Simulation summary

We ran r2SCAN on Mg2RhSb (Fm-3m) and found that its width of the hyperbolic range of photon energy is 0.00 eV, its chroma C* is 9, its lightness L* is 85, its redness a* is 2, its yellowness b* is 9 and its least plasma energy over polarisations is 6.05 eV.
When half-Heusler MgCuSb is calculated with r2SCAN, the width of the hyperbolic range of photon energy is 0.00 eV, the chroma C* is 5, the lightness L* is 74, the redness a* is -1, the yellowness b* is -5 and the least plasma energy over polarisations is 2.20 eV.
We ran r2SCAN on FeSi-type PdGa and found that its width of the hyperbolic range of photon energy is 0.00 eV, its chroma C* is 9, its lightness L* is 82, its redness a* is -6, its yellowness b* is 7 and its least plasma energy over polarisations is 4.71 eV.
When Sc2NH (R-3m, no. 166) is calculated with r2SCAN, the width of the hyperbolic range of photon energy is 0.00 eV, the chroma C* is 5, the lightness L* is 62, the redness a* is -3, the yellowness b* is -3 and the least plasma energy over polarisations is 2.98 eV.
We ran r²SCAN+rVV10 on Li5Hg2Bi (P4/mmm) and found that its width of the hyperbolic range of photon energy is 0.00 eV, its chroma C* is 11, its lightness L* is 79, its redness a* is 3, its yellowness b* is 10 and its least plasma energy over polarisations is 4.90 eV.
We ran r2SCAN on Ba122 (BaFe2As2) (I4/mmm, no. 139) and found that its width of the hyperbolic range of photon energy is 0.00 eV, its chroma C* is 4, its lightness L* is 72, its redness a* is -1, its yellowness b* is 4 and its share of sunlight that a flat surface absorbs is 57 %.
When ZrRuP (Pnma) is calculated with r2SCAN, the width of the hyperbolic range of photon energy is 0.00 eV, the chroma C* is 4, the lightness L* is 76, the redness a* is 4, the yellowness b* is 1 and the least plasma energy over polarisations is 2.67 eV.
When Mg5Hg3Sb (P63/mcm, no. 193) is calculated with r2SCAN, the width of the hyperbolic range of photon energy is 0.00 eV, the chroma C* is 1, the lightness L* is 91, the redness a* is 1, the yellowness b* is 0.00 and the least plasma energy over polarisations is 4.24 eV.
We ran r2SCAN on Ca2ZnSn3 (P63/mmc, no. 194) and found that its width of the hyperbolic range of photon energy is 0.00 eV, its chroma C* is 1, its lightness L* is 81, its redness a* is 0.00, its yellowness b* is 0.00 and its share of sunlight that a flat surface absorbs is 48 %.
We ran r2SCAN on ScRh5P (P4/mmm, no. 123) and found that its width of the hyperbolic range of photon energy is 0.00 eV, its chroma C* is 5, its lightness L* is 80, its redness a* is 1, its yellowness b* is -4 and its least plasma energy over polarisations is 4.37 eV.
We ran r2SCAN on B2 YAu (Pm-3m) and found that its width of the hyperbolic range of photon energy is 0.00 eV, its chroma C* is 13, its lightness L* is 69, its redness a* is 5, its yellowness b* is 11 and its least plasma energy over polarisations is 5.55 eV.
We ran r²SCAN+rVV10 on Mg2GaN (P63/mmc, no. 194) and found that its width of the hyperbolic range of photon energy is 1.53 eV, its chroma C* is 5, its lightness L* is 82, its redness a* is 1, its yellowness b* is 5 and its least plasma energy over polarisations is 2.77 eV.